At the PBEsol on HSE06 geometries level, the divacancy in elemental silicon (Si) (charge +1, spin 1/2, about C2h symmetry, nucleus: Si with 3 Si at 2.33 to 2.34 Å, with the most spin, mean of 2 alike) (remark: the ground state is unsure; not the lowest state that a search found; the isotropic part lacks core polarization) shows a ²⁹Si Fermi contact term of -148 MHz and a ²⁹Si dipolar hyperfine coupling T (A∥ = a_iso + 2T) of -26.5 MHz.